gas-phase reaction AlH2(NiPr2) → AlH + HNiPr2 by transition-state theory on r2SCAN-D4//PBE0-D3(BJ) (remark: not checked against measurements; the program warned about an electronic state) -> log10 of the high-pressure rate constant in s⁻¹ (200 °C) -14.8, log10 of the high-pressure rate constant in s⁻¹ (300 °C) -9.8, log10 of the high-pressure rate constant in s⁻¹ (400 °C) -6.4
diamond cubic Si, Sn(Si)–Si(i) complex, net magnetization 1 μB (q = +1), 0 μB (q = 0), metastable geometry for q = +1 by DD-r2SCAN + one-dimensional multiphonon theory with HSE06 coupling (remark: one charge is never the lowest (negative U); it has rearranged away from the named sites; the pair isn't bound at some charges; one vibration describes it poorly; from an extrapolated curve; such values missed their lab check badly, and real capture can be far faster) -> direct multiphonon capture cross-section at 300 K (hole capture at charge 0) 1e-15 cm²
amorphous Al2O3 with 7.2 OH per nm², reaction [C4H10O3P]* + Mo(PhEt)2 → [C4H10O3P]Mo(PhEt)* + PhEt (Mo(PhEt)2 = bis(ethylbenzene)molybdenum) at a full inhibitor layer of butylphosphonic acid (bound by BuPO3H2 + OH* → PC4H10O3* + H2O; 5.4 per nm²), 1.11 nm² cell, gas at 10 Pa by transition-state theory on rev-vdW-DF2//r2SCAN+rVV10 (remark: not checked against measurements; crowded by its periodic images; from a constrained structure, not a true saddle; one patch of a glass that a learned potential made; the constraint may raise the top; the reference layer relaxed to a lower form; the slab has a lower form; with estimated vibrations) -> Arrhenius activation energy of the reaction from the adsorbed state (250 °C) 4.07 eV, log10 of the rate constant of the reaction from the adsorbed state in s⁻¹ (250 °C) -27.0
TiN(001)/m-HfO2(010)/TiN(001) stack, O atom (bonded to 1 Hf at 1.93 Å, 1 Ti at 2.00 Å and 1 La at 2.18 Å; bonded to the added La; 1.9 Å into the monoclinic HfO2(010) from the electrode's outer plane) at La on Hf's site (2.8 Å into the monoclinic HfO2(010) from the electrode's outer plane) in a stack by r2SCAN ΔSCF (remark: atoms' shifts narrowly missed their lab check; one small model of the interface; the stack has a lower, rebuilt form; the oxide's binding energies are probably too high) -> core-level O 1s binding energy (from the Fermi level, calibrated to one measured line) 530.32 eV